Simulation summary

Task: estimate the PBEsol+D3(BJ) result for SnZn2GeO6 (space group R3, #146).
Answer: calculated smallest direct gap 1.655 eV

Task: estimate the DFT (PBE) result for LuNbO4 (lutetium niobate) (space group P-4m2, #115) (remark: doubtful).
Answer: electron effective mass 0.63 m_e

Q: What does DFT (PBEsol) give for MnW3 (space group R-3m, #166)?
A: The magnetic moment is 0.30 μB/atom.

Task: estimate the hybrid DFT (HSE06) result for Ba2LaIrO6 (space group R-3).
Answer: magnetic moment 0.20 μB/atom